Li2GeSe2Te (space group Imm2), biaxial ε∥ = +1.5%, (001) plane by DFT-r2SCAN → softest optical mode frequency at q = 0 (negative if unstable) 60.66 cm⁻¹, relative permittivity εr (electronic contribution, averaged over directions) 5.856, directionally averaged long-wavelength refractive index 2.420
Pb5C3Ge2 (space group I-4m2) by DFT-HSE06 → softest optical mode frequency at q = 0 (negative if unstable) 23.43 cm⁻¹